First-principles data

According to r2SCAN, cleavage through a sheet of Zn on Cu sites in the (100) plane of Cu [Fm-3m] (3.92 Zn per nm² or 1 per 4 primitive cells of the plane, neutral cell, cut between atomic planes 1.79 Å apart) has a traction (at a rigid opening of 0.25 Å) of 16.9 GPa, a traction (at a rigid opening of 0.45 Å) of 21.7 GPa, a traction (at a rigid opening of 0.56 Å) of 22.3 GPa, a traction (at a rigid opening of 0.65 Å) of 22.0 GPa, a traction (at a rigid opening of 0.9 Å) of 19.5 GPa and a traction (at a rigid opening of 1.4 Å) of 12.1 GPa.
At the r2SCAN level, cleavage on the (110) plane of NaCl [Fm-3m] (cut between atomic planes 1.98 Å apart, with Na and Cl outermost on both sides) shows a traction (at a rigid opening of 2.6 Å) of 0.92 GPa.